Q: What does PET-MAD-S 1.6 (machine-learned potential) give for Al$_9$NbTi$_2$ (Immm, No. 71)?
A: The V/N is 16 Å3/atom.

Task: estimate the r²SCAN result for C$_2$TaZr (P4/nmm, No. 129).
Answer: V/N 12 Å3/atom